Calculated properties

Crystal; Space group; Theory; Remark; Formation energy referenced to the P1 phases of AlSeH and AlSH [meV per atom]
Al2SeSH2; P1; rVV10; doubtful: the cell and its end members may not have kept one structure; 2.798
triclinic Al4SeS3H4; No. 1; DFT (r2SCAN); doubtful: it includes the strain energy of another functional's geometry; 3.740